r2SCAN shifted to the HSE06 gap predicts that HfNa$_2$Te$_3$O$_{12}$ in R$\bar{3}$m has a long-wavelength limit of the optical refractive index n$_∞$ of 1.77, a high-frequency dielectric constant of 3.12, a refractive index at 589 nm of 1.80, a long-wavelength Δn of 0.054, a birefringence at 589 nm of 0.060 and an Abbe number of 31. r2SCAN+rVV10 shifted to the HSE06 gap gives Pu$_2$TlK$_3$S$_6$ in C2/m a long-wavelength limit of the optical refractive index n$_∞$ of 2.66, a high-frequency dielectric constant of 7.07, a refractive index at 589 nm of 2.38, a long-wavelength Δn of 0.587, a birefringence at 589 nm of 0.121 and an energy at which direct absorption first reaches 1 per micrometre of 0.85 eV. r2SCAN shifted to the HSE06 gap + spin-orbit coupling gives Na$_6$PoO$_5$ in I4mm a long-wavelength limit of the optical refractive index n$_∞$ of 1.94, a high-frequency dielectric constant of 3.78, a refractive index at 589 nm of 2.09, a long-wavelength Δn of 0.009, a birefringence at 589 nm of 0.046 and an energy at which direct absorption first reaches 1 per micrometre of 2.70 eV. r2SCAN shifted to the HSE06 gap predicts that argyrodite Cu$_7$PS$_6$ in P2$_1$3 has a long-wavelength limit of the optical refractive index n$_∞$ of 2.86, a high-frequency dielectric constant of 8.18, a refractive index at 589 nm of 3.15, an energy at which direct absorption first reaches 1 per micrometre of 2.50 eV, a calculated absorption onset energy minus bandgap of 0.59 eV and an energy at which direct absorption first reaches 10 per micrometre of 3.06 eV. r2SCAN+U+rVV10 shifted to the HSE06 gap predicts that MnKRbCl$_4$ in P2$_1$/m has a long-wavelength limit of the optical refractive index n$_∞$ of 1.61, a high-frequency dielectric constant of 2.60, a refractive index at 589 nm of 1.63, a long-wavelength Δn of 0.015, a birefringence at 589 nm of 0.016 and an Abbe number of 44. r2SCAN+U shifted to the HSE06 gap gives Ba2NdUO6 in C2/m a long-wavelength limit of the optical refractive index n$_∞$ of 1.98, a high-frequency dielectric constant of 3.94, a refractive index at 589 nm of 2.02, a long-wavelength Δn of 0.024, a birefringence at 589 nm of 0.026 and an Abbe number of 37. r2SCAN+U shifted to the HSE06 gap gives CrCuO$_2$ in C2/m a long-wavelength limit of the optical refractive index n$_∞$ of 2.40, a high-frequency dielectric constant of 5.75, a refractive index at 589 nm of 2.53, a long-wavelength Δn of 0.201, a birefringence at 589 nm of 0.259 and an Abbe number of 14. r2SCAN+rVV10 shifted to the HSE06 gap gives BaKAs in P6$_3$/mmc a long-wavelength limit of the optical refractive index n$_∞$ of 2.74, a high-frequency dielectric constant of 7.52, a refractive index at 589 nm of 3.32, a long-wavelength Δn of 0.040, a birefringence at 589 nm of 0.428 and an energy at which direct absorption first reaches 1 per micrometre of 1.41 eV. r2SCAN shifted to the HSE06 gap predicts that CaCs$_2$P$_2$O$_6$ in R$\bar{3}$m has a long-wavelength limit of the optical refractive index n$_∞$ of 1.72, a high-frequency dielectric constant of 2.94, a refractive index at 589 nm of 1.73, a long-wavelength Δn of 0.012, a birefringence at 589 nm of 0.011 and an Abbe number of 60. r2SCAN+rVV10 shifted to the HSE06 gap gives ThSe$_2$ in Pnma a long-wavelength limit of the optical refractive index n$_∞$ of 3.08, a high-frequency dielectric constant of 9.51, a refractive index at 589 nm of 3.51, a long-wavelength Δn of 0.026, a birefringence at 589 nm of 0.082 and an energy at which direct absorption first reaches 1 per micrometre of 2.13 eV. r2SCAN shifted to the HSE06 gap predicts that IrNaK$_2$O$_4$ in I$\bar{4}$ has a long-wavelength limit of the optical refractive index n$_∞$ of 2.05, a high-frequency dielectric constant of 4.21, a refractive index at 589 nm of 1.89, a long-wavelength Δn of 0.544, a birefringence at 589 nm of 0.560 and an energy at which direct absorption first reaches 1 per micrometre of 1.41 eV. r2SCAN shifted to the HSE06 gap gives Rb$_2$Ga$_2$O$_9$P$_2$ in P$\bar{1}$ a long-wavelength limit of the optical refractive index n$_∞$ of 1.57, a high-frequency dielectric constant of 2.46, a refractive index at 589 nm of 1.58, a long-wavelength Δn of 0.020, a birefringence at 589 nm of 0.021 and an Abbe number of 69. r2SCAN+rVV10 shifted to the HSE06 gap predicts that PaTl$_2$KS$_4$ in P2/m has a long-wavelength limit of the optical refractive index n$_∞$ of 2.53, a high-frequency dielectric constant of 6.40, a refractive index at 589 nm of 2.78, a long-wavelength Δn of 0.298, a birefringence at 589 nm of 0.448 and an energy at which direct absorption first reaches 1 per micrometre of 2.45 eV. r2SCAN+rVV10 shifted to the HSE06 gap predicts that TiAg$_2$K$_2$S$_4$ in P4$_2$/mcm has a long-wavelength limit of the optical refractive index n$_∞$ of 2.24, a high-frequency dielectric constant of 5.02, a refractive index at 589 nm of 2.39, a long-wavelength Δn of 0.046, a birefringence at 589 nm of 0.042 and an energy at which direct absorption first reaches 1 per micrometre of 2.79 eV. r2SCAN shifted to the HSE06 gap predicts that ScInSeS in R3m has a long-wavelength limit of the optical refractive index n$_∞$ of 3.00, a high-frequency dielectric constant of 8.99, a refractive index at 589 nm of 3.48, a long-wavelength Δn of 0.105, a birefringence at 589 nm of 0.111 and an energy at which direct absorption first reaches 1 per micrometre of 2.55 eV. r2SCAN shifted to the HSE06 gap gives RhAgO$_2$ in P6$_3$/mmc a long-wavelength limit of the optical refractive index n$_∞$ of 2.82, a high-frequency dielectric constant of 7.93, a refractive index at 589 nm of 3.16, a long-wavelength Δn of 0.001, a birefringence at 589 nm of 0.201 and an energy at which direct absorption first reaches 1 per micrometre of 2.46 eV. r2SCAN+U shifted to the HSE06 gap predicts that Na2FeRhO4 in P2/m has a long-wavelength limit of the optical refractive index n$_∞$ of 2.18, a high-frequency dielectric constant of 4.73, a refractive index at 589 nm of 2.31, a long-wavelength Δn of 0.294, a birefringence at 589 nm of 0.430 and an energy at which direct absorption first reaches 1 per micrometre of 2.34 eV. r2SCAN+U shifted to the HSE06 gap predicts that MnCaBaF$_7$ in P2$_1$/c has a long-wavelength limit of the optical refractive index n$_∞$ of 1.53, a high-frequency dielectric constant of 2.33, a refractive index at 589 nm of 1.54, a long-wavelength Δn of 0.072, a birefringence at 589 nm of 0.077 and an Abbe number of 67. r2SCAN+U shifted to the HSE06 gap gives Mo$_2$Dy$_2$O$_7$ in I4$_1$/a a long-wavelength limit of the optical refractive index n$_∞$ of 2.37, a high-frequency dielectric constant of 5.63, a refractive index at 589 nm of 2.30, a long-wavelength Δn of 0.006, a birefringence at 589 nm of 0.029 and an energy at which direct absorption first reaches 1 per micrometre of 1.46 eV. r2SCAN+rVV10 shifted to the HSE06 gap gives Ca$_2$SiTe$_4$ in Pnma a long-wavelength limit of the optical refractive index n$_∞$ of 2.46, a high-frequency dielectric constant of 6.07, a refractive index at 589 nm of 2.69, a long-wavelength Δn of 0.097, a birefringence at 589 nm of 0.133 and an energy at which direct absorption first reaches 1 per micrometre of 2.65 eV. r2SCAN shifted to the HSE06 gap predicts that BaCu4S3 in Pnma has a long-wavelength limit of the optical refractive index n$_∞$ of 2.79, a high-frequency dielectric constant of 7.76, a refractive index at 589 nm of 3.22, a long-wavelength Δn of 0.176, a birefringence at 589 nm of 0.323 and an energy at which direct absorption first reaches 1 per micrometre of 2.10 eV. r2SCAN shifted to the HSE06 gap predicts that CaAc2RhO6 in P21/c has a long-wavelength limit of the optical refractive index n$_∞$ of 2.39, a high-frequency dielectric constant of 5.69, a refractive index at 589 nm of 1.21, a long-wavelength Δn of 0.171, a birefringence at 589 nm of 0.259 and an energy at which direct absorption first reaches 1 per micrometre of 1.70 eV. r2SCAN shifted to the HSE06 gap gives CdSbO2Cl in P21/m a long-wavelength limit of the optical refractive index n$_∞$ of 2.05, a high-frequency dielectric constant of 4.21, a refractive index at 589 nm of 2.11, a long-wavelength Δn of 0.089, a birefringence at 589 nm of 0.099 and an Abbe number of 23. r2SCAN shifted to the HSE06 gap gives Mn2GeTe2F2 in P-4m2 a long-wavelength limit of the optical refractive index n$_∞$ of 3.62, a high-frequency dielectric constant of 13.1, a refractive index at 589 nm of 3.66, a long-wavelength Δn of 0.084, a birefringence at 589 nm of 0.935 and an energy at which direct absorption first reaches 1 per micrometre of 0.81 eV. r2SCAN shifted to the HSE06 gap gives Cs2(HF)(HF2)Cl in Fmm2 a long-wavelength limit of the optical refractive index n$_∞$ of 1.50, a high-frequency dielectric constant of 2.26, a refractive index at 589 nm of 1.51, a long-wavelength Δn of 0.024, a birefringence at 589 nm of 0.024 and an Abbe number of 67. r2SCAN shifted to the HSE06 gap predicts that MgK$_2$CsF$_5$ in Immm has a long-wavelength limit of the optical refractive index n$_∞$ of 1.44, a high-frequency dielectric constant of 2.09, a refractive index at 589 nm of 1.45, a long-wavelength Δn of 0.006, a birefringence at 589 nm of 0.006 and an Abbe number of 98. Experiment gives Ca3SiO5 (alite) a refractive index of 1.718 (at 589 nm). Experiment gives Ca3SiO5 (phase not stated) a size of the birefringence of 0.009. r2SCAN shifted to the HSE06 gap predicts that monoclinic Ca$_3$SiO$_5$ in Cm has a long-wavelength limit of the optical refractive index n$_∞$ of 1.73, a high-frequency dielectric constant of 3.00, a refractive index at 589 nm of 1.75, a long-wavelength Δn of 0.008, a birefringence at 589 nm of 0.008 and an Abbe number of 51. r2SCAN shifted to the HSE06 gap predicts that NpLi$_2$Cl$_6$ in P4$_2$/mnm has a long-wavelength limit of the optical refractive index n$_∞$ of 1.77, a high-frequency dielectric constant of 3.14, a refractive index at 589 nm of 1.80, a long-wavelength Δn of 0.029, a birefringence at 589 nm of 0.031 and an Abbe number of 32. r2SCAN shifted to the HSE06 gap predicts that rhombohedral NaRaY(BO3)2 in R-3, No. 148 has a long-wavelength limit of the optical refractive index n$_∞$ of 1.70, a high-frequency dielectric constant of 2.89, a refractive index at 589 nm of 1.72, a long-wavelength Δn of 0.047, a birefringence at 589 nm of 0.049 and an Abbe number of 56. r2SCAN shifted to the HSE06 gap gives K$_5$H$_3$S$_5$O$_{14}$ in C2/m a long-wavelength limit of the optical refractive index n$_∞$ of 1.56, a high-frequency dielectric constant of 2.44, a refractive index at 589 nm of 1.58, a long-wavelength Δn of 0.047, a birefringence at 589 nm of 0.060 and an Abbe number of 48. r2SCAN shifted to the HSE06 gap predicts that Ac$_2$CeRb$_2$O$_6$ in C2/m has a long-wavelength limit of the optical refractive index n$_∞$ of 1.79, a high-frequency dielectric constant of 3.21, a refractive index at 589 nm of 1.82, a long-wavelength Δn of 0.121, a birefringence at 589 nm of 0.134 and an Abbe number of 32. r2SCAN shifted to the HSE06 gap predicts that MoTaCsO$_6$ in Imma has a long-wavelength limit of the optical refractive index n$_∞$ of 2.27, a high-frequency dielectric constant of 5.14, a refractive index at 589 nm of 2.40, a long-wavelength Δn of 0.039, a birefringence at 589 nm of 0.060 and an Abbe number of 12.